| formula | case | functional | remark | O 1s binding energy shift without final-state effects, relative to the O average in the defect-free film [eV] | O 1s binding energy shift in the initial-state approximation, relative to the same atom without the defect [eV] |
|---|---|---|---|---|---|
| amorphous InGaZnO4 with a low mass density of 4.75 g cm⁻³ | O atom (bonded to 1 In and 2 Zn; 2.85 Å from the defect) at an O vacancy holding two H (charge 0; as two H on metals; the missing O was bonded to 1 Ga and 2 Zn; nearest metals Ga at 1.8 Å, Zn at 2.0 Å, Zn at 2.8 Å, In at 2.9 Å and Ga at 3.7 Å) | r2SCAN | not checked against measurements; a learned potential made the glass; with the core hole its sign may differ | -0.41 | 0.13 |